First-principles data

Calculations on monoclinic Ge₃Mn₄Sc₄Si (Pm, No. 6) with HISS (remark: not the ground state; doubtful: it includes the strain energy of another functional's geometry) yield a formation energy referenced to the Pnma phases of ScMnSi and ScMnGe of -2.032 meV/atom.
With HISS, we obtain for Sc4Mn4Si3Ge (Pm) (remark: doubtful: it includes the strain energy of another functional's geometry) a formation energy referenced to the Pnma phases of ScMnSi and ScMnGe of -1.663 meV/atom.